Relaxed structures from a DFT study of N at the coincidence interface of Mo(110) with two sheets of graphene

They can include metastable forms and reference structures, such as a clean host or a free molecule. Learned potentials proposed many of the starting structures, and made any amorphous part.

A periodic cell (128 Mo and 1 N atoms), relaxed in r2SCAN+rVV10:
129
Lattice="12.5754 0 0 0 12.5754 0 0 0 12.5754" pbc="T T T"
Mo 0.032 0.023 0.002
Mo 3.117 0.022 -0.001
N 1.573 1.565 0
Mo 0.03 3.108 0.002
Mo 6.278 3.134 0
Mo 9.443 3.134 0.001
Mo 0.005 6.27 0.001
Mo 3.141 6.271 -0.001
Mo 6.287 6.28 0
Mo 9.434 6.28 0.001
Mo 0.005 9.435 0.001
Mo 3.142 9.435 0
Mo 6.288 9.426 -0.001
Mo 9.435 9.426 0.001
Mo 6.279 12.572 0
Mo 9.444 12.572 0.001
Mo 4.725 1.566 1.594
Mo 7.862 1.566 1.569
Mo 10.997 1.565 1.595
Mo 1.574 4.718 1.595
Mo 4.716 4.709 1.567
Mo 7.861 4.71 1.57
Mo 11.006 4.709 1.565
Mo 1.573 7.854 1.569
Mo 4.718 7.853 1.57
Mo 7.861 7.853 1.57
Mo 11.005 7.853 1.568
Mo 1.574 10.989 1.595
Mo 4.717 10.998 1.566
Mo 7.862 10.996 1.569
Mo 11.006 10.997 1.565
Mo 1.572 1.565 1.924
Mo 6.296 3.14 3.144
Mo 9.426 3.14 3.145
Mo 0 6.289 3.146
Mo 3.148 6.288 3.144
Mo 6.291 6.283 3.143
Mo 9.432 6.282 3.144
Mo -0.001 9.419 3.145
Mo 3.149 9.418 3.144
Mo 6.292 9.424 3.143
Mo 9.433 9.424 3.144
Mo 6.297 12.567 3.144
Mo 9.426 12.566 3.145
Mo 3.172 3.163 3.184
Mo 12.55 3.165 3.187
Mo 3.172 12.543 3.185
Mo 12.551 12.543 3.186
Mo 4.728 1.565 4.728
Mo 7.861 1.566 4.716
Mo 10.994 1.566 4.729
Mo 1.574 4.721 4.729
Mo 4.729 4.721 4.717
Mo 7.861 4.712 4.715
Mo 10.993 4.721 4.717
Mo 1.573 7.854 4.716
Mo 4.719 7.853 4.714
Mo 7.861 7.853 4.711
Mo 11.003 7.853 4.713
Mo 1.574 10.986 4.728
Mo 4.729 10.985 4.717
Mo 7.861 10.995 4.714
Mo 10.993 10.985 4.718
Mo 1.573 1.566 4.797
Mo 3.157 3.148 6.288
Mo 6.296 3.141 6.288
Mo 9.425 3.142 6.288
Mo 12.564 3.149 6.289
Mo 3.15 6.288 6.288
Mo 6.29 6.282 6.288
Mo 9.432 6.282 6.289
Mo 12.572 6.288 6.289
Mo 3.15 9.418 6.288
Mo 6.29 9.424 6.287
Mo 9.432 9.424 6.289
Mo 12.572 9.418 6.288
Mo 3.158 12.557 6.288
Mo 6.297 12.564 6.288
Mo 9.426 12.565 6.288
Mo 12.565 12.558 6.288
Mo 1.573 1.565 7.78
Mo 4.728 1.565 7.848
Mo 10.993 1.565 7.848
Mo 1.573 4.72 7.848
Mo 1.573 10.985 7.847
Mo 7.86 1.565 7.86
Mo 4.729 4.721 7.858
Mo 7.861 4.711 7.862
Mo 10.992 4.721 7.859
Mo 1.573 7.853 7.86
Mo 4.719 7.853 7.863
Mo 7.861 7.853 7.865
Mo 11.003 7.853 7.863
Mo 4.729 10.985 7.859
Mo 7.861 10.994 7.861
Mo 10.993 10.985 7.859
Mo 6.295 3.14 9.431
Mo 9.425 3.139 9.432
Mo 3.171 3.163 9.39
Mo 12.549 3.163 9.391
Mo 3.147 6.287 9.431
Mo 6.289 6.282 9.432
Mo 9.43 6.282 9.434
Mo 12.573 6.288 9.432
Mo 3.147 9.417 9.431
Mo 6.29 9.424 9.432
Mo 9.43 9.423 9.434
Mo 12.574 9.418 9.432
Mo 3.171 12.541 9.389
Mo 12.55 12.543 9.392
Mo 6.296 12.566 9.431
Mo 9.426 12.566 9.432
Mo 1.574 1.566 10.652
Mo 4.725 1.565 10.981
Mo 7.86 1.565 11.008
Mo 10.996 1.565 10.982
Mo 1.572 4.718 10.981
Mo 4.716 4.709 11.011
Mo 7.86 4.709 11.007
Mo 11.005 4.708 11.01
Mo 1.573 7.852 11.007
Mo 4.718 7.853 11.008
Mo 7.861 7.853 11.007
Mo 11.005 7.853 11.007
Mo 1.572 10.988 10.981
Mo 4.716 10.997 11.011
Mo 7.861 10.996 11.006
Mo 11.006 10.997 11.01
Mo 3.114 3.107 12.574

A periodic cell (127 Mo and 1 N atoms), relaxed in r2SCAN+rVV10:
128
Lattice="12.5754 0 0 0 12.5754 0 0 0 12.5754" pbc="T T T"
Mo 6.226 0 0.001
Mo 9.196 0 0.001
N 11.226 0.001 0
Mo 0.045 3.144 0
Mo 3.152 3.143 -0.001
Mo 6.293 3.148 0
Mo 9.442 3.136 0
Mo 0.011 6.288 -0.001
Mo 3.157 6.288 0
Mo 6.302 6.288 0
Mo 9.445 6.288 0
Mo 0.044 9.43 0
Mo 3.152 9.435 -0.001
Mo 6.294 9.427 0
Mo 9.442 9.44 0
Mo 11.076 1.495 1.493
Mo 11.077 11.083 1.493
Mo 1.584 1.573 1.571
Mo 4.72 1.574 1.573
Mo 7.852 1.59 1.589
Mo 1.583 4.722 1.571
Mo 4.724 4.717 1.572
Mo 7.874 4.718 1.571
Mo 11.016 4.701 1.568
Mo 1.584 7.855 1.571
Mo 4.725 7.861 1.573
Mo 7.875 7.859 1.57
Mo 11.016 7.875 1.569
Mo 1.584 11.005 1.571
Mo 4.72 11.004 1.572
Mo 7.852 10.988 1.588
Mo 0.043 0 3.144
Mo 3.152 0 3.141
Mo 6.293 0.001 3.148
Mo 9.442 0 3.137
Mo 0.008 3.136 3.135
Mo 3.142 3.139 3.137
Mo 6.29 3.149 3.149
Mo 9.449 3.136 3.134
Mo 0.011 6.288 3.143
Mo 3.155 6.289 3.145
Mo 6.302 6.288 3.146
Mo 9.447 6.288 3.141
Mo 0.007 9.44 3.135
Mo 3.141 9.438 3.137
Mo 6.29 9.428 3.148
Mo 9.449 9.441 3.134
Mo 1.583 1.573 4.72
Mo 4.724 1.573 4.715
Mo 7.875 1.571 4.717
Mo 11.016 1.57 4.699
Mo 1.583 4.715 4.714
Mo 4.729 4.717 4.715
Mo 7.875 4.717 4.716
Mo 11.018 4.712 4.71
Mo 1.583 7.862 4.714
Mo 4.729 7.86 4.714
Mo 7.875 7.861 4.715
Mo 11.018 7.865 4.71
Mo 1.584 11.004 4.721
Mo 4.725 11.004 4.714
Mo 7.875 11.006 4.717
Mo 11.017 11.006 4.699
Mo 0.009 0 6.288
Mo 3.155 0.001 6.288
Mo 6.301 0.001 6.287
Mo 9.447 0 6.288
Mo 0.011 3.144 6.287
Mo 3.156 3.147 6.288
Mo 6.302 3.147 6.288
Mo 9.447 3.142 6.288
Mo 0.001 6.288 6.287
Mo 3.145 6.288 6.287
Mo 6.293 6.288 6.287
Mo 9.432 6.288 6.287
Mo 0.011 9.432 6.287
Mo 3.157 9.43 6.288
Mo 6.303 9.429 6.287
Mo 9.447 9.434 6.288
Mo 1.584 1.572 7.854
Mo 4.725 1.573 7.86
Mo 7.875 1.571 7.857
Mo 11.017 1.57 7.874
Mo 1.583 4.715 7.86
Mo 4.729 4.716 7.86
Mo 7.875 4.716 7.859
Mo 11.019 4.711 7.864
Mo 1.583 7.861 7.859
Mo 4.73 7.86 7.86
Mo 7.876 7.86 7.859
Mo 11.019 7.864 7.864
Mo 1.583 11.004 7.854
Mo 4.725 11.004 7.86
Mo 7.875 11.005 7.857
Mo 11.017 11.005 7.874
Mo 0.044 0 9.431
Mo 3.153 0 9.433
Mo 6.293 0 9.428
Mo 9.443 0 9.44
Mo 0.007 3.136 9.438
Mo 3.142 3.137 9.437
Mo 6.29 3.148 9.427
Mo 9.45 3.134 9.441
Mo 0.011 6.287 9.431
Mo 3.156 6.288 9.429
Mo 6.303 6.287 9.429
Mo 9.448 6.287 9.434
Mo 0.008 9.439 9.439
Mo 3.142 9.438 9.437
Mo 6.291 9.427 9.427
Mo 9.45 9.441 9.442
Mo 1.586 1.574 11.002
Mo 4.722 1.573 11.003
Mo 7.853 1.589 10.986
Mo 1.583 4.721 11.001
Mo 4.725 4.716 11.003
Mo 7.875 4.718 11.004
Mo 11.016 4.7 11.006
Mo 1.582 7.854 11.002
Mo 4.725 7.86 11.004
Mo 7.874 7.858 11.004
Mo 11.015 7.875 11.006
Mo 1.586 11.002 11.002
Mo 4.722 11.004 11.002
Mo 7.852 10.987 10.986
Mo 11.078 1.492 11.083
Mo 11.079 11.082 11.082
Mo 3.095 0.001 12.573

A periodic cell (88 C, 96 Mo and 1 N atoms), relaxed in r2SCAN+rVV10 with the first 60 atoms held:
185
Lattice="1.8149 10.2666 0 -9.9819 5.1333 0 1.5356 -0.8638 19.158" pbc="T T T"
C -5.473 10.73 13.515
C -4.086 11.024 13.556
C -4.894 8.398 13.664
C -3.52 8.694 13.7
C -5.863 9.403 13.68
C -3.122 10.023 13.72
C -6.438 11.729 13.681
C -6.036 13.057 13.738
C -4.665 13.352 13.743
C -3.699 12.345 13.768
C -5.284 7.086 13.942
C -6.088 4.4 14.004
C 2.191 6.304 14.019
C -2.564 7.698 13.98
C -7.204 9.109 14.049
C -6.99 14.052 14.034
C -4.173 2.376 14.132
C -4.732 4.732 14.127
C -8.411 5.111 14.133
C -7.046 5.419 14.098
C -4.325 6.07 14.054
C -2.96 6.374 14.087
C -6.639 6.76 14.107
C -1.772 10.313 14.091
C 1.794 4.966 14.169
C 1.209 7.289 14.19
C -7.604 7.77 14.231
C -1.184 7.99 14.183
C 1.611 8.627 14.218
C -0.783 9.33 14.216
C 0.599 0.989 14.321
C -1.795 1.696 14.327
C 0.995 2.318 14.279
C -3.769 3.719 14.279
C -2.386 4.034 14.284
C 0.403 4.657 14.289
C -1.989 5.363 14.285
C -0.193 6.996 14.263
C 0.618 9.624 14.3
C -1.373 11.651 14.26
C -0.797 0.695 14.408
C -1.396 3.029 14.396
C 0.005 3.324 14.389
C -0.593 5.658 14.356
Mo -6.158 7.075 16.447
Mo 1.085 1.962 16.542
Mo -7.962 4.524 16.469
Mo -5.227 4.489 16.457
Mo -2.489 4.467 16.54
Mo -3.43 7.044 16.461
Mo 2.043 7.047 16.482
Mo -0.707 7.073 16.534
Mo -7.042 9.609 16.457
Mo -4.327 9.641 16.536
Mo -1.64 9.649 16.503
Mo 1.114 9.608 16.546
Mo -5.235 12.199 16.531
Mo -2.529 12.222 16.48
Mo -1.604 1.899 16.568
Mo 0.206 4.518 16.552
Mo -3.148 2.797 1.75
Mo -0.417 2.791 1.749
Mo -9.498 5.361 1.736
Mo -6.788 5.372 1.734
Mo -4.06 5.363 1.742
Mo -1.324 5.357 1.75
Mo -7.687 7.928 1.731
Mo -4.969 7.932 1.727
Mo -2.237 7.92 1.743
Mo 0.486 7.93 1.743
Mo -8.587 10.498 1.729
Mo -5.877 10.496 1.725
Mo -3.148 10.491 1.739
Mo -0.43 10.495 1.738
Mo -6.779 13.067 1.727
Mo -4.062 13.065 1.736
Mo -4.061 9.204 3.942
Mo -4.965 11.79 3.94
Mo -1.328 1.51 3.971
Mo -7.694 4.094 3.96
Mo -4.96 4.083 3.958
Mo -2.229 4.068 3.989
Mo 0.478 4.078 3.971
Mo -5.881 6.647 3.956
Mo -3.146 6.633 3.962
Mo -0.423 6.638 3.964
Mo -8.606 6.656 3.988
Mo -6.785 9.218 3.953
Mo -1.333 9.199 3.957
Mo 1.385 9.219 3.956
Mo -7.687 11.79 3.95
Mo -2.239 11.774 3.959
Mo -5.871 10.503 6.135
Mo -3.149 10.497 6.14
Mo 0.476 0.22 6.218
Mo -3.147 2.79 6.188
Mo -6.779 5.372 6.188
Mo -4.063 5.359 6.196
Mo -1.342 5.37 6.222
Mo 1.381 5.387 6.18
Mo -7.691 7.935 6.183
Mo -4.969 7.916 6.157
Mo -2.26 7.901 6.173
Mo 0.479 7.926 6.212
Mo -0.424 10.467 6.19
Mo -6.77 13.09 6.155
Mo -4.051 13.082 6.156
Mo -0.43 2.791 6.314
Mo -2.21 4.022 8.276
Mo -4.934 4.079 8.339
Mo -8.63 6.69 8.288
Mo -5.902 6.653 8.339
Mo -6.741 9.211 8.341
Mo -4.075 9.229 8.298
Mo -1.461 9.164 8.336
Mo -7.576 11.803 8.328
Mo -4.957 11.819 8.298
Mo -2.285 11.774 8.35
Mo -7.671 4.141 8.371
Mo -3.17 6.602 8.412
Mo -0.478 6.69 8.436
Mo 1.414 9.119 8.429
Mo -1.545 1.178 8.478
N -0.444 2.783 8.546
Mo 0.671 4.382 8.46
C -5.842 8.269 10.512
C -4.443 8.577 10.536
C -4.044 9.901 10.524
C -2.653 10.214 10.484
C -6.432 10.607 10.46
C -5.035 10.911 10.485
C -4.636 12.237 10.535
C -5.628 13.248 10.549
C 1.192 6.148 10.648
C -3.455 7.566 10.64
C -1.673 9.206 10.611
C -6.833 9.271 10.611
C -7.416 11.615 10.583
C -2.25 11.555 10.635
C -3.239 12.552 10.551
C -7.017 12.954 10.591
C -4.65 3.622 10.715
C -7.049 4.313 10.669
C -5.646 4.605 10.653
C -5.244 5.945 10.655
C -3.846 6.238 10.75
C -6.244 6.932 10.664
C 0.234 7.174 10.714
C -2.076 7.865 10.654
C 0.652 8.516 10.713
C -0.304 9.543 10.679
C -1.122 6.847 10.841
C 2.011 8.838 10.798
C -2.7 1.601 10.921
C 0.795 4.822 10.921
C -7.619 6.638 10.943
C -8.202 8.96 10.878
C 0.096 10.87 10.941
C -8.016 5.308 10.957
C 0.602 -0.121 11.099
C 1.403 2.505 11.148
C -3.288 3.917 11.054
C -2.889 5.244 11.075
C -0.359 0.88 11.241
C -2.325 2.915 11.227
C -1.522 5.544 11.178
C -0.556 4.544 11.271
C 0.037 2.211 11.365
C -0.95 3.212 11.395
Mo -6.165 3.216 18.647
Mo -7.051 5.779 18.642
Mo -4.335 5.789 18.638
Mo -5.226 8.351 18.64
Mo 0.211 0.648 18.712
Mo -3.449 3.212 18.681
Mo -0.701 3.214 18.721
Mo 2.045 3.224 18.676
Mo -1.612 5.781 18.7
Mo 1.131 5.791 18.674
Mo -2.515 8.337 18.669
Mo 0.204 8.344 18.684
Mo 2.922 8.354 18.671
Mo -6.146 10.929 18.654
Mo -3.436 10.902 18.662
Mo -0.725 10.905 18.687

A periodic cell (88 C, 96 Mo and 1 N atoms), relaxed in r2SCAN+rVV10 with the first 60 atoms held:
185
Lattice="1.8149 10.2666 0 -9.9819 5.1333 0 1.5356 -0.8638 19.158" pbc="T T T"
C -5.473 10.73 13.515
C -4.086 11.024 13.556
C -4.894 8.398 13.664
C -3.52 8.694 13.7
C -5.863 9.403 13.68
C -3.122 10.023 13.72
C -6.438 11.729 13.681
C -6.036 13.057 13.738
C -4.665 13.352 13.743
C -3.699 12.345 13.768
C -5.284 7.086 13.942
C -6.088 4.4 14.004
C 2.191 6.304 14.019
C -2.564 7.698 13.98
C -7.204 9.109 14.049
C -6.99 14.052 14.034
C -4.173 2.376 14.132
C -4.732 4.732 14.127
C -8.411 5.111 14.133
C -7.046 5.419 14.098
C -4.325 6.07 14.054
C -2.96 6.374 14.087
C -6.639 6.76 14.107
C -1.772 10.313 14.091
C 1.794 4.966 14.169
C 1.209 7.289 14.19
C -7.604 7.77 14.231
C -1.184 7.99 14.183
C 1.611 8.627 14.218
C -0.783 9.33 14.216
C 0.599 0.989 14.321
C -1.795 1.696 14.327
C 0.995 2.318 14.279
C -3.769 3.719 14.279
C -2.386 4.034 14.284
C 0.403 4.657 14.289
C -1.989 5.363 14.285
C -0.193 6.996 14.263
C 0.618 9.624 14.3
C -1.373 11.651 14.26
C -0.797 0.695 14.408
C -1.396 3.029 14.396
C 0.005 3.324 14.389
C -0.593 5.658 14.356
Mo -6.158 7.075 16.447
Mo 1.085 1.962 16.542
Mo -7.962 4.524 16.469
Mo -5.227 4.489 16.457
Mo -2.489 4.467 16.54
Mo -3.43 7.044 16.461
Mo 2.043 7.047 16.482
Mo -0.707 7.073 16.534
Mo -7.042 9.609 16.457
Mo -4.327 9.641 16.536
Mo -1.64 9.649 16.503
Mo 1.114 9.608 16.546
Mo -5.235 12.199 16.531
Mo -2.529 12.222 16.48
Mo -1.604 1.899 16.568
Mo 0.206 4.518 16.552
Mo -0.408 2.802 1.741
Mo -9.487 5.372 1.74
Mo -6.769 5.372 1.732
Mo -4.048 5.374 1.74
Mo -1.312 5.374 1.738
Mo -7.671 7.934 1.724
Mo -4.957 7.938 1.727
Mo -2.225 7.934 1.745
Mo 0.498 7.943 1.738
Mo -8.58 10.506 1.732
Mo -5.86 10.505 1.725
Mo -3.14 10.5 1.734
Mo -0.418 10.511 1.749
Mo -6.766 13.073 1.727
Mo -4.044 13.072 1.738
Mo -3.14 2.808 1.756
Mo -6.766 9.218 3.939
Mo -4.037 9.218 3.946
Mo -7.667 11.804 3.946
Mo -4.945 11.791 3.949
Mo -1.324 1.542 3.988
Mo -7.661 4.096 3.957
Mo -4.935 4.09 3.984
Mo -2.222 4.099 3.969
Mo 0.5 4.1 3.956
Mo -8.581 6.659 3.961
Mo -5.851 6.651 3.956
Mo -3.125 6.656 3.957
Mo -0.404 6.674 3.958
Mo -1.311 9.234 3.958
Mo 1.405 9.243 3.961
Mo -2.219 11.798 3.968
Mo -4.957 7.925 6.143
Mo -5.857 10.508 6.128
Mo 0.512 0.252 6.2
Mo -0.398 2.823 6.193
Mo -6.755 5.373 6.191
Mo -4.023 5.398 6.205
Mo -1.308 5.41 6.196
Mo 1.407 5.379 6.152
Mo -7.673 7.928 6.167
Mo -2.216 7.956 6.207
Mo 0.522 7.978 6.185
Mo -3.122 10.497 6.159
Mo -0.393 10.51 6.214
Mo -6.763 13.094 6.157
Mo -4.031 13.084 6.177
Mo -3.122 2.834 6.3
Mo -1.337 1.593 8.256
Mo -7.658 4.106 8.341
Mo -4.903 4.058 8.297
Mo -6.758 9.185 8.311
Mo -4.141 9.229 8.306
Mo -7.64 11.761 8.314
Mo -4.984 11.823 8.321
Mo 0.552 4.11 8.376
Mo -5.855 6.605 8.356
Mo -8.596 6.667 8.366
Mo -0.27 6.74 8.354
Mo -3.143 6.796 8.404
Mo -1.256 9.221 8.415
Mo 1.428 9.267 8.438
Mo -2.402 11.524 8.429
N -3.071 2.842 8.494
Mo -1.986 4.456 8.488
C -5.245 10.555 10.445
C 0.965 5.815 10.532
C -6.049 7.923 10.515
C -4.255 9.548 10.548
C -6.644 10.258 10.473
C -5.839 12.893 10.485
C 1.547 3.478 10.629
C -7.257 3.965 10.617
C -6.453 6.59 10.634
C -0.01 6.824 10.649
C -4.654 8.217 10.552
C -7.042 8.928 10.556
C -2.874 9.876 10.575
C -7.631 11.267 10.563
C -4.848 11.888 10.567
C -7.236 12.595 10.556
C 0.563 4.472 10.681
C -8.254 4.955 10.684
C -7.853 6.295 10.692
C -1.374 6.488 10.696
C -3.692 7.2 10.74
C -2.33 7.514 10.692
C 0.396 8.165 10.729
C 1.766 8.469 10.733
C -1.913 8.855 10.692
C -3.465 12.199 10.721
C 1.139 2.144 10.803
C -5.866 4.258 10.775
C -5.472 5.594 10.813
C -2.476 11.207 10.815
C -0.804 4.157 10.944
C -1.779 5.16 10.926
C -0.562 9.184 10.868
C 2.156 9.797 10.852
C -4.898 3.264 10.953
C -4.103 5.886 10.966
C -3.147 4.88 11.135
C -0.613 0.52 11.18
C -0.214 1.849 11.16
C -3.546 3.552 11.246
C -0.171 10.488 11.206
C -1.139 11.49 11.218
C -1.184 2.85 11.271
C -2.567 2.553 11.353
Mo -6.159 3.221 18.648
Mo -7.046 5.782 18.641
Mo -4.328 5.793 18.636
Mo -5.22 8.358 18.639
Mo -6.138 10.934 18.65
Mo 0.216 0.654 18.71
Mo -3.443 3.214 18.68
Mo -0.696 3.22 18.723
Mo 2.052 3.228 18.67
Mo -1.606 5.787 18.699
Mo 1.136 5.796 18.676
Mo -2.508 8.342 18.672
Mo 0.21 8.349 18.681
Mo 2.927 8.361 18.672
Mo -3.431 10.909 18.662
Mo -0.717 10.908 18.69

A periodic cell (88 C, 96 Mo and 1 N atoms), relaxed in r2SCAN+rVV10 with the first 60 atoms held:
185
Lattice="1.8149 10.2666 0 -9.9819 5.1333 0 1.5356 -0.8638 19.158" pbc="T T T"
C -5.473 10.73 13.515
C -4.086 11.024 13.556
C -4.894 8.398 13.664
C -3.52 8.694 13.7
C -5.863 9.403 13.68
C -3.122 10.023 13.72
C -6.438 11.729 13.681
C -6.036 13.057 13.738
C -4.665 13.352 13.743
C -3.699 12.345 13.768
C -5.284 7.086 13.942
C -6.088 4.4 14.004
C 2.191 6.304 14.019
C -2.564 7.698 13.98
C -7.204 9.109 14.049
C -6.99 14.052 14.034
C -4.173 2.376 14.132
C -4.732 4.732 14.127
C -8.411 5.111 14.133
C -7.046 5.419 14.098
C -4.325 6.07 14.054
C -2.96 6.374 14.087
C -6.639 6.76 14.107
C -1.772 10.313 14.091
C 1.794 4.966 14.169
C 1.209 7.289 14.19
C -7.604 7.77 14.231
C -1.184 7.99 14.183
C 1.611 8.627 14.218
C -0.783 9.33 14.216
C 0.599 0.989 14.321
C -1.795 1.696 14.327
C 0.995 2.318 14.279
C -3.769 3.719 14.279
C -2.386 4.034 14.284
C 0.403 4.657 14.289
C -1.989 5.363 14.285
C -0.193 6.996 14.263
C 0.618 9.624 14.3
C -1.373 11.651 14.26
C -0.797 0.695 14.408
C -1.396 3.029 14.396
C 0.005 3.324 14.389
C -0.593 5.658 14.356
Mo -6.158 7.075 16.447
Mo 1.085 1.962 16.542
Mo -7.962 4.524 16.469
Mo -5.227 4.489 16.457
Mo -2.489 4.467 16.54
Mo -3.43 7.044 16.461
Mo 2.043 7.047 16.482
Mo -0.707 7.073 16.534
Mo -7.042 9.609 16.457
Mo -4.327 9.641 16.536
Mo -1.64 9.649 16.503
Mo 1.114 9.608 16.546
Mo -5.235 12.199 16.531
Mo -2.529 12.222 16.48
Mo -1.604 1.899 16.568
Mo 0.206 4.518 16.552
Mo -0.408 2.805 1.731
Mo -9.492 5.369 1.736
Mo -6.778 5.375 1.726
Mo -4.056 5.373 1.735
Mo -1.318 5.373 1.745
Mo -7.678 7.937 1.726
Mo -4.958 7.942 1.729
Mo -2.23 7.932 1.735
Mo 0.492 7.945 1.743
Mo -8.579 10.509 1.734
Mo -5.866 10.505 1.725
Mo -3.136 10.5 1.742
Mo -6.773 13.076 1.735
Mo -4.05 13.067 1.742
Mo -3.142 2.804 1.751
Mo -0.421 10.508 1.754
Mo -5.866 6.651 3.942
Mo -6.767 9.233 3.944
Mo -1.322 1.532 3.969
Mo -7.68 4.094 3.957
Mo -4.95 4.086 3.959
Mo -2.225 4.09 3.96
Mo 0.494 4.11 3.953
Mo -8.584 6.668 3.955
Mo -3.136 6.65 3.953
Mo -0.413 6.668 3.96
Mo -4.043 9.22 3.951
Mo -1.316 9.228 3.971
Mo 1.389 9.243 3.985
Mo -7.677 11.809 3.958
Mo -4.944 11.792 3.953
Mo -2.217 11.786 3.99
Mo -4.96 7.936 6.138
Mo -5.863 10.521 6.146
Mo 0.503 0.257 6.187
Mo -3.118 2.838 6.213
Mo -0.411 2.849 6.19
Mo -6.771 5.366 6.169
Mo -4.057 5.359 6.165
Mo -1.327 5.396 6.218
Mo 1.413 5.407 6.17
Mo -7.679 7.946 6.15
Mo -2.233 7.922 6.176
Mo 0.497 7.944 6.216
Mo -3.129 10.508 6.178
Mo -6.759 13.088 6.18
Mo -4.03 13.077 6.186
Mo -0.404 10.531 6.31
Mo -7.695 4.099 8.341
Mo -5.869 6.619 8.327
Mo -6.755 9.198 8.308
Mo -4.103 9.246 8.332
Mo 1.369 9.296 8.269
Mo -2.19 11.737 8.306
Mo -4.936 11.798 8.307
Mo -4.954 4.025 8.367
Mo -2.234 4.227 8.425
Mo 0.606 4.19 8.352
Mo -3.252 6.648 8.352
Mo -8.55 6.69 8.364
Mo -0.346 6.654 8.422
Mo -1.527 8.948 8.438
Mo -7.651 11.848 8.399
Mo -1.1 1.887 8.452
N -0.367 10.529 8.499
C -5.054 10.373 10.44
C -5.859 7.742 10.493
C -4.462 8.038 10.499
C -8.236 8.432 10.533
C -6.452 10.077 10.517
C -7.075 3.78 10.629
C -5.675 4.072 10.636
C 0.766 4.301 10.644
C -5.268 5.408 10.571
C 1.167 5.648 10.648
C -7.653 6.1 10.636
C -6.26 6.412 10.576
C -3.479 7.03 10.634
C -6.847 8.75 10.558
C -4.066 9.37 10.577
C -7.437 11.085 10.638
C -4.66 11.715 10.551
C -5.662 12.708 10.559
C -8.065 4.763 10.74
C -3.88 5.702 10.658
C -8.639 7.09 10.685
C -2.105 7.349 10.675
C -2.682 9.681 10.689
C -3.271 12.009 10.714
C -7.054 12.416 10.709
C -4.695 3.078 10.812
C -0.6 3.974 10.766
C -2.92 4.684 10.846
C -1.556 4.991 10.806
C -1.145 6.328 10.766
C -1.702 8.684 10.841
C 0.211 6.66 10.851
C -2.297 11.018 10.889
C -0.026 1.646 10.956
C -1.002 2.647 10.984
C -3.333 3.368 11.034
C 1.972 8.273 11.041
C 0.608 7.97 11.144
C 2.369 9.598 11.051
C -0.409 0.331 11.229
C -2.372 2.366 11.191
C -0.359 8.973 11.198
C -0.953 11.303 11.23
C 0.028 10.302 11.327
Mo -6.161 3.22 18.648
Mo -7.047 5.781 18.64
Mo -4.331 5.795 18.636
Mo -5.222 8.357 18.639
Mo 0.213 0.652 18.711
Mo -3.445 3.214 18.679
Mo -0.698 3.221 18.719
Mo 2.047 3.228 18.673
Mo -1.608 5.788 18.701
Mo 1.138 5.796 18.673
Mo -2.511 8.343 18.669
Mo 0.208 8.349 18.684
Mo 2.925 8.361 18.674
Mo -6.14 10.936 18.652
Mo -3.432 10.908 18.664
Mo -0.721 10.907 18.688
